Computed values

Sc6BiAs2Se3 in C2/m, No. 12 by DFT-r2SCAN → mean distance from the Bi site to its 6 nearest neighbours 2.888 Å
BiBr3 (bismuth tribromide) in C2/m, No. 12 by r2SCAN+rVV10 → mean distance from the Bi site to its 6 nearest neighbours 2.875 Å